crystal & symmetry & case & method & remark & result \\
\hline
Ga3AlP4 & P-43m & Pd on Al's site, an ordered alloy, in the growth that favours it most, with chemical potentials relative to the elements of -0.74 eV for Pd and -1.12 eV for Al & r²SCAN with HSE06 band edges & the defect may not keep this charge in a larger cell; not checked against measurements & formation energy with Fermi level at valence band top (charge +3) 2.34 eV \\
3R-molybdenum disulfide & R3m, #160 & substitutional Ag on the Mo site, in the growth that favours it most, with chemical potentials relative to the elements of -0.12 eV for Ag and -2.82 eV for Mo & r²SCAN+rVV10 with HSE06 band edges & a lower state may be missing; not checked against measurements & formation energy with Fermi level at valence band top (charge -2) 6.02 eV \\
Al$_{3}$InAs$_{4}$ & P$\bar{4}$3m, #215 & substitutional B on the As site, an ordered alloy, in the growth that favours it most, with chemical potentials relative to the elements of -0.11 eV for B and -0.78 eV for As & r²SCAN with HSE06 band edges & not checked against measurements & formation energy with Fermi level at valence band top (charge +2) 4.18 eV; formation energy with Fermi level at valence band top (charge 0) 3.42 eV; formation energy with Fermi level at valence band top (charge -2) 4.46 eV; formation energy with Fermi level in mid gap 2.31 eV \\
PZT 50/50 & R3m, #160 & substitutional Br on the O site, on the 9b site with 1 Ti + 1 Zr neighbours at a mean 2.05 Å, in the growth that favours it most, with chemical potentials relative to the elements of -1.92 eV for Br and -2.49 eV for O & r²SCAN with HSE06 band edges & not converged with the cell's size; not checked against measurements & formation energy with Fermi level at valence band top (charge +1) 1.11 eV; formation energy with Fermi level in mid gap 3.05 eV \\